Relaxed structures from a DFT study of CH2OH adsorbed on Ru(0001) precovered with 1.3 (Cp) per nm²

They can include metastable forms and reference structures, such as a clean host or a free molecule. Learned potentials proposed many of the starting structures, and made any amorphous part.

A slab (C11H13ORu100), relaxed in rev-vdW-DF2 with the first 50 atoms held:
125
Lattice="13.5531 0 0 -6.7765 11.7373 0 0 0 22.5" pbc="T T F"
Ru 0 1.565 6
Ru 2.711 1.565 6
Ru 5.421 1.565 6
Ru 8.132 1.565 6
Ru 10.842 1.565 6
Ru -1.355 3.912 6
Ru 1.355 3.912 6
Ru 4.066 3.912 6
Ru 6.777 3.912 6
Ru 9.487 3.912 6
Ru -2.711 6.26 6
Ru 0 6.26 6
Ru 2.711 6.26 6
Ru 5.421 6.26 6
Ru 8.132 6.26 6
Ru -4.066 8.607 6
Ru -1.355 8.607 6
Ru 1.355 8.607 6
Ru 4.066 8.607 6
Ru 6.776 8.607 6
Ru -5.421 10.955 6
Ru -2.711 10.955 6
Ru 0 10.955 6
Ru 2.711 10.955 6
Ru 5.421 10.955 6
Ru 1.355 0.782 8.138
Ru 4.066 0.782 8.138
Ru 6.777 0.782 8.138
Ru 9.487 0.782 8.138
Ru 12.198 0.782 8.138
Ru 0 3.13 8.138
Ru 2.711 3.13 8.138
Ru 5.421 3.13 8.138
Ru 8.132 3.13 8.138
Ru 10.843 3.13 8.138
Ru -1.355 5.477 8.138
Ru 1.355 5.477 8.138
Ru 4.066 5.477 8.138
Ru 6.777 5.477 8.138
Ru 9.487 5.477 8.138
Ru -2.711 7.825 8.138
Ru 0 7.825 8.138
Ru 2.711 7.825 8.138
Ru 5.421 7.825 8.138
Ru 8.132 7.825 8.138
Ru -4.066 10.172 8.138
Ru -1.355 10.172 8.138
Ru 1.355 10.172 8.138
Ru 4.066 10.172 8.138
Ru 6.777 10.172 8.138
Ru 2.707 10.956 10.245
Ru 0.001 1.567 10.281
Ru 2.71 1.556 10.269
Ru 5.413 1.565 10.259
Ru 8.136 1.572 10.268
Ru 10.848 1.567 10.257
Ru -1.35 3.913 10.273
Ru 1.353 3.916 10.284
Ru 4.073 3.914 10.268
Ru 6.786 3.914 10.251
Ru 9.487 3.915 10.286
Ru -2.71 6.267 10.272
Ru -0.001 6.262 10.27
Ru 2.709 6.265 10.276
Ru 5.425 6.253 10.271
Ru 8.128 6.257 10.275
Ru -4.059 8.612 10.289
Ru -1.36 8.603 10.286
Ru 1.354 8.602 10.277
Ru 4.059 8.613 10.288
Ru 6.777 8.616 10.27
Ru -5.42 10.954 10.27
Ru -2.716 10.954 10.271
Ru -0.004 10.956 10.276
Ru 5.421 10.954 10.272
Ru 1.37 0.777 12.329
Ru 6.773 0.772 12.34
Ru 9.505 0.796 12.345
Ru 2.672 3.145 12.321
Ru 0.027 3.15 12.335
Ru 8.167 3.176 12.333
Ru 10.841 3.162 12.329
Ru -1.352 5.476 12.339
Ru 1.364 5.482 12.343
Ru 4.028 5.474 12.324
Ru 9.526 5.453 12.336
Ru -2.695 7.827 12.346
Ru 0.008 7.826 12.342
Ru 2.688 7.793 12.336
Ru 5.399 7.814 12.331
Ru -1.36 10.129 12.327
Ru 1.337 10.137 12.324
Ru -4.078 10.178 12.34
Ru 6.816 10.19 12.322
Ru 4.061 0.781 12.431
Ru 12.228 0.79 12.415
Ru 5.416 3.157 12.354
Ru 6.815 5.541 12.399
Ru 8.158 7.805 12.363
Ru 4.062 10.169 12.393
C 7.049 6.687 14.193
H 7.859 7.483 14.34
C 6.505 2.205 14.423
C 12.196 0.015 14.531
C 4.94 0.461 14.54
C 9.926 0.68 14.463
C 6.382 0.758 14.472
C 11.32 1.15 14.505
C 4.218 1.697 14.547
C 5.187 2.805 14.487
O 5.816 7.433 14.534
C 4.588 10.531 14.511
C 3.213 10.954 14.473
H 7.418 2.746 14.701
H 5.101 6.767 14.652
H 2.383 10.322 14.803
H 3.212 1.816 14.947
H 11.597 2.139 14.874
H 4.919 9.589 14.949
H -2.227 11.261 14.94
H 13.201 0.035 14.953
H 7.118 0.123 14.967
H 9.144 1.216 15.006
H 5.001 3.763 14.975
H 7.285 5.968 14.998

A slab (C11H13ORu100), relaxed in rev-vdW-DF2 with the first 50 atoms held:
125
Lattice="13.5531 0 0 -6.7765 11.7373 0 0 0 22.5" pbc="T T F"
Ru 0 1.565 6
Ru 2.711 1.565 6
Ru 5.421 1.565 6
Ru 8.132 1.565 6
Ru 10.842 1.565 6
Ru -1.355 3.912 6
Ru 1.355 3.912 6
Ru 4.066 3.912 6
Ru 6.777 3.912 6
Ru 9.487 3.912 6
Ru -2.711 6.26 6
Ru 0 6.26 6
Ru 2.711 6.26 6
Ru 5.421 6.26 6
Ru 8.132 6.26 6
Ru -4.066 8.607 6
Ru -1.355 8.607 6
Ru 1.355 8.607 6
Ru 4.066 8.607 6
Ru 6.776 8.607 6
Ru -5.421 10.955 6
Ru -2.711 10.955 6
Ru 0 10.955 6
Ru 2.711 10.955 6
Ru 5.421 10.955 6
Ru 1.355 0.782 8.138
Ru 4.066 0.782 8.138
Ru 6.777 0.782 8.138
Ru 9.487 0.782 8.138
Ru 12.198 0.782 8.138
Ru 0 3.13 8.138
Ru 2.711 3.13 8.138
Ru 5.421 3.13 8.138
Ru 8.132 3.13 8.138
Ru 10.843 3.13 8.138
Ru -1.355 5.477 8.138
Ru 1.355 5.477 8.138
Ru 4.066 5.477 8.138
Ru 6.777 5.477 8.138
Ru 9.487 5.477 8.138
Ru -2.711 7.825 8.138
Ru 0 7.825 8.138
Ru 2.711 7.825 8.138
Ru 5.421 7.825 8.138
Ru 8.132 7.825 8.138
Ru -4.066 10.172 8.138
Ru -1.355 10.172 8.138
Ru 1.355 10.172 8.138
Ru 4.066 10.172 8.138
Ru 6.777 10.172 8.138
Ru -0.002 1.565 10.261
Ru 2.716 1.57 10.262
Ru 5.422 1.565 10.282
Ru 8.129 1.561 10.268
Ru 10.83 1.568 10.268
Ru -1.363 3.912 10.274
Ru 1.355 3.906 10.286
Ru 4.068 3.911 10.288
Ru 6.776 3.915 10.277
Ru 9.478 3.914 10.285
Ru -2.707 6.263 10.262
Ru -0.004 6.257 10.255
Ru 2.712 6.254 10.271
Ru 5.42 6.257 10.262
Ru 8.129 6.258 10.275
Ru -4.056 8.6 10.27
Ru -1.353 8.604 10.259
Ru 1.352 8.611 10.265
Ru 4.06 8.601 10.28
Ru 6.773 8.602 10.295
Ru -5.422 10.959 10.276
Ru -2.713 10.961 10.28
Ru 0.001 10.957 10.27
Ru 2.705 10.96 10.256
Ru 5.422 10.96 10.289
Ru 4.101 0.783 12.338
Ru 6.774 0.8 12.338
Ru 9.454 0.792 12.328
Ru 2.757 3.147 12.335
Ru 5.425 3.126 12.342
Ru 8.13 3.125 12.343
Ru 10.793 3.146 12.335
Ru -0.003 3.153 12.346
Ru 9.493 5.436 12.328
Ru -1.384 5.495 12.326
Ru 1.371 5.458 12.329
Ru 4.094 5.455 12.337
Ru 6.765 5.471 12.34
Ru 5.428 7.817 12.336
Ru 6.748 10.144 12.318
Ru -4.061 10.19 12.343
Ru -1.365 10.221 12.316
Ru 4.076 10.18 12.316
Ru 1.356 0.791 12.406
Ru 12.187 0.773 12.386
Ru -2.759 7.819 12.401
Ru -0.034 7.821 12.359
Ru 2.722 7.814 12.38
Ru 8.14 7.82 12.368
Ru 1.36 10.179 12.437
C -3.892 8.142 14.185
H 8.563 7.825 14.317
C 0.651 0.523 14.54
C 12.731 0.635 14.52
C 1.191 1.85 14.517
C -1.143 2.039 14.471
C 0.089 2.818 14.479
C 1.547 7.378 14.456
C 0.293 8.126 14.473
C 2.659 8.294 14.518
O -3.947 9.585 14.529
C 0.664 9.552 14.533
C 2.094 9.657 14.552
H -3.021 9.879 14.681
H 11.444 2.451 14.778
H 1.62 6.329 14.762
H 2.195 2.106 14.863
H 0.001 10.321 14.931
H 0.151 3.787 14.979
H -3.406 7.584 15.004
H -0.583 7.739 15.001
H 3.619 8.042 14.969
H 2.629 10.508 14.973
H -5.602 11.396 14.95
H 5.307 11.629 14.988

A slab (C11H13ORu100), relaxed in rev-vdW-DF2 with the first 50 atoms held:
125
Lattice="13.5531 0 0 -6.7765 11.7373 0 0 0 22.5" pbc="T T F"
Ru 0 1.565 6
Ru 2.711 1.565 6
Ru 5.421 1.565 6
Ru 8.132 1.565 6
Ru 10.842 1.565 6
Ru -1.355 3.912 6
Ru 1.355 3.912 6
Ru 4.066 3.912 6
Ru 6.777 3.912 6
Ru 9.487 3.912 6
Ru -2.711 6.26 6
Ru 0 6.26 6
Ru 2.711 6.26 6
Ru 5.421 6.26 6
Ru 8.132 6.26 6
Ru -4.066 8.607 6
Ru -1.355 8.607 6
Ru 1.355 8.607 6
Ru 4.066 8.607 6
Ru 6.776 8.607 6
Ru -5.421 10.955 6
Ru -2.711 10.955 6
Ru 0 10.955 6
Ru 2.711 10.955 6
Ru 5.421 10.955 6
Ru 1.355 0.782 8.138
Ru 4.066 0.782 8.138
Ru 6.777 0.782 8.138
Ru 9.487 0.782 8.138
Ru 12.198 0.782 8.138
Ru 0 3.13 8.138
Ru 2.711 3.13 8.138
Ru 5.421 3.13 8.138
Ru 8.132 3.13 8.138
Ru 10.843 3.13 8.138
Ru -1.355 5.477 8.138
Ru 1.355 5.477 8.138
Ru 4.066 5.477 8.138
Ru 6.777 5.477 8.138
Ru 9.487 5.477 8.138
Ru -2.711 7.825 8.138
Ru 0 7.825 8.138
Ru 2.711 7.825 8.138
Ru 5.421 7.825 8.138
Ru 8.132 7.825 8.138
Ru -4.066 10.172 8.138
Ru -1.355 10.172 8.138
Ru 1.355 10.172 8.138
Ru 4.066 10.172 8.138
Ru 6.777 10.172 8.138
Ru 2.705 10.956 10.243
Ru 0.001 1.567 10.281
Ru 2.711 1.557 10.269
Ru 5.413 1.567 10.259
Ru 8.136 1.572 10.271
Ru 10.848 1.566 10.261
Ru -1.35 3.913 10.273
Ru 1.353 3.916 10.284
Ru 4.074 3.915 10.268
Ru 6.787 3.915 10.251
Ru 9.487 3.915 10.286
Ru -2.71 6.268 10.272
Ru -0.001 6.262 10.271
Ru 2.71 6.265 10.276
Ru 5.425 6.252 10.271
Ru 8.127 6.257 10.275
Ru -4.059 8.612 10.288
Ru -1.36 8.603 10.286
Ru 1.353 8.602 10.276
Ru 4.059 8.613 10.287
Ru 6.777 8.616 10.27
Ru -5.42 10.955 10.27
Ru -2.716 10.953 10.27
Ru -0.004 10.956 10.275
Ru 5.421 10.954 10.27
Ru 1.371 0.779 12.329
Ru 6.774 0.773 12.335
Ru 2.673 3.147 12.32
Ru 0.027 3.15 12.334
Ru 8.164 3.181 12.332
Ru 10.842 3.163 12.328
Ru -1.352 5.477 12.339
Ru 1.364 5.483 12.343
Ru 4.029 5.474 12.324
Ru 9.527 5.455 12.337
Ru -2.694 7.828 12.346
Ru 0.008 7.827 12.342
Ru 2.688 7.795 12.336
Ru 5.399 7.817 12.331
Ru -1.361 10.129 12.328
Ru 1.336 10.136 12.325
Ru -4.08 10.178 12.34
Ru 6.817 10.192 12.323
Ru 4.061 0.782 12.43
Ru 9.505 0.798 12.35
Ru 12.229 0.792 12.421
Ru 5.417 3.156 12.362
Ru 6.814 5.543 12.401
Ru 8.158 7.807 12.363
Ru 4.06 10.172 12.38
C 7.047 6.693 14.193
H 7.858 7.489 14.339
C 6.469 2.258 14.427
C 4.978 0.449 14.533
C 6.406 0.803 14.465
C 9.954 0.76 14.469
C 11.374 1.15 14.518
C 5.131 2.8 14.498
O 5.814 7.44 14.533
C 4.506 10.531 14.499
C 3.154 11.037 14.457
C 5.403 11.703 14.533
C 4.205 1.654 14.55
H 7.36 2.831 14.71
H 5.1 6.774 14.652
H 2.288 10.447 14.773
H 11.706 2.116 14.902
H -2.15 11.229 14.921
H 6.411 11.66 14.946
H 7.163 0.202 14.971
H 9.195 1.34 14.999
H 3.198 1.728 14.96
H 4.901 3.754 14.976
H 7.283 5.975 14.998
H 4.774 9.577 14.955
